Simulation summary

In experiments on FeSe2 (Pnnm), the band gap is 0.9 eV. At the HSE level, FeSe2 (Pbca) shows a theoretical E_gap of 2.09 eV.
According to HSE, orthorhombic SrIn2S4 (#66) has a theoretical E_gap of 3.26 eV.
At the HSE level, tetragonal CaBe2N2 (#127) shows a theoretical E_gap of 1.89 eV.
At the HSEsol level, monoclinic Ba5Bi6TeCl30 (#5) shows a theoretical E_gap of 1.96 eV.
At the evGW0 level, ZnSnF6 (R-3) shows a theoretical E_gap of 9.06 eV.
At the HSE level, orthorhombic PbB2O4 (#40) shows a theoretical E_gap of 5.23 eV.
According to HSEsol, tetragonal LiBaCuSiTe4 (#82) has a theoretical E_gap of 1.23 eV.
According to HSE, MgCdS2 (I-42d) has a theoretical E_gap of 3.23 eV.